First-principles data

formula; space group; case; method; net magnetization [Bohr magnetons per atom]
MnRh5Cu2; I4/mmm; (100) surface, 5.6 Å film; r²SCAN; 0.4